At the PBE level, In(Al) in tetragonal Al4CuPt [I422] (25% In) shows a density of states within about 0.4 eV of the Fermi energy of 0.378 states/eV per atom.
According to PBE+D3(BJ), Bi(Se) (site 3 of 5) in trigonal SSe5Ti2Zr [P3m1] (5% Bi) has a density of states within about 0.4 eV of the Fermi energy of 0.353 states/eV per atom.
According to LDA, TiSnTe4 [P3m1] has a density of states within about 0.4 eV of the Fermi energy of 0.614 states/eV per atom.
According to GFN1-xTB (tight binding), hexagonal NbS2Se2W [P-6m2] has a density of states within about 0.4 eV of the Fermi energy of 0.584 states/eV per atom, an elastic constant C11 of 68.85 GPa, an elastic constant C12 of 69.64 GPa, an elastic constant C13 of 21.68 GPa, an elastic constant C33 of 87.87 GPa and an elastic constant C44 of 7.78 GPa.
According to PBE, trigonal N6NbTa3V2 [P3] has a density of states within about 0.4 eV of the Fermi energy of 0.198 states/eV per atom and a TaNbN2–TaVN2 mixing energy (P31m endmembers as reference) of 1.778 meV atom⁻¹.
According to WC, Li(Ag) in trigonal AgAl3Cu [P3m1] (1 in 6) has a density of states within about 0.4 eV of the Fermi energy of 0.303 states/eV per atom.
According to r2SCAN, trigonal C5NZr6 [P-31m] has a density of states within about 0.4 eV of the Fermi energy of 0.244 states/eV per atom.
At the PBEsol level, N(Si) in trigonal Ge2SiSn3 [P3m1] (1 in 4) shows a density of states within about 0.4 eV of the Fermi energy of 0.188 states/eV per atom.
According to PBE, C(N) in InNTi2 MAX phase (25% C) has a density of states within about 0.4 eV of the Fermi energy of 0.502 states/eV per atom.
According to LDA, Hg(In) in rhombohedral Ag3InO2 [R-3m] (1 in 4) has a density of states within about 0.4 eV of the Fermi energy of 0.125 states/eV per atom.
According to AM05, trigonal AlCHfNb [P-3m1] has a density of states within about 0.4 eV of the Fermi energy of 0.347 states/eV per atom.
At the PW91 level, cubic CN3Zr4 [Pm-3m] shows a density of states within about 0.4 eV of the Fermi energy of 0.283 states/eV per atom.
At the PBE level, Sb(W) (site 1 of 2) in trigonal C2SiW [P3m1] (1 in 8) shows a density of states within about 0.4 eV of the Fermi energy of 0.296 states/eV per atom.
According to PBEsol, ScZrCu2 [P4/mmm] has a density of states within about 0.4 eV of the Fermi energy of 1.043 states/eV per atom.
According to r2SCAN, tetragonal CaGe2Pd2 [I4/mmm] has a density of states within about 0.4 eV of the Fermi energy of 0.497 states/eV per atom.
At the PBE level, Ta3Mo3N4 [P4mm] shows a density of states within about 0.4 eV of the Fermi energy of 0.344 states/eV per atom.